compound  symmetry  system  theory  remark  result
tetragonal TiSi₂N₄  P4₁22, #91  -  DFT-r2SCAN  -  formation energy per atom -1.17 eV/atom
Ca4CoN4  I4/m  (310) surface  DFT-r2SCAN  may be polar  E_surf 0.44 J m-2